Al1 Ga1 In5 N7 in R3m, -2.4% biaxial strain in the (0001) plane; PBE; elastic strain energy 15.15 meV atom⁻¹; average in-plane stress (tensile positive) -7.076 GPa
C1 Ge2 Sn1 Zr2 in I4̄m2, -3% biaxial strain in the (001) plane; r2SCAN (remark: doubtful); elastic strain energy 10.08 meV atom⁻¹
S2 Se4 Sn3 in C2/m, +1.5% biaxial strain in the (100) plane; optB88-vdW; elastic strain energy 2.320 meV atom⁻¹; average in-plane stress (tensile positive) 0.887 GPa
ferroelectric LiTaO3 in R3c, +1% uniaxial strain along [11-20]; PBEsol; elastic strain energy 0.542 meV atom⁻¹; σ (uniaxial, tension positive) 2.028 GPa
Co2 Ni1 Ru1 Si8 in P2/m, +1% biaxial strain in the (001) plane, other dimensions held; PET-OMat-S (machine-learned potential); elastic strain energy 3.192 meV atom⁻¹; average in-plane stress (tensile positive) 3.679 GPa
SrPbSn2O6 in I-42m, -1% uniaxial strain along [001]; MACE-MPA-0 (machine-learned potential); elastic strain energy 0.853 meV atom⁻¹; σ (uniaxial, tension positive) -1.992 GPa
Ag2 Nb1 O6 Ta1 in R3, -2% biaxial strain in the (11-20) plane; PBE; elastic strain energy 6.962 meV atom⁻¹; average in-plane stress (tensile positive) -4.567 GPa
Al3 Fe2 Ga3 in P2/m, +1.5% biaxial strain in the (001) plane; PET-OMat-S (machine-learned potential); elastic strain energy 4.127 meV atom⁻¹; average in-plane stress (tensile positive) 2.715 GPa
hexagonal dipraseodymium trioxide, -3% uniaxial strain along [1-100]; SevenNet-l3i5 (machine-learned potential); elastic strain energy 3.600 meV atom⁻¹; σ (uniaxial, tension positive) -2.569 GPa
wurtzite SiGe in P63mc, -1.2% uniaxial strain along [11-20]; LDA; elastic strain energy 1.560 meV atom⁻¹; σ (uniaxial, tension positive) -2.038 GPa
Si1 Sn1 in Cm, -1.5% biaxial strain in the (001) plane; PET-OMAD-S (machine-learned potential); elastic strain energy 3.455 meV atom⁻¹; average in-plane stress (tensile positive) -1.384 GPa
C2 Si1 Ti1 in P3m1, -1% biaxial strain in the (0001) plane; PET-OMat-S (machine-learned potential); elastic strain energy 2.343 meV atom⁻¹; average in-plane stress (tensile positive) -3.256 GPa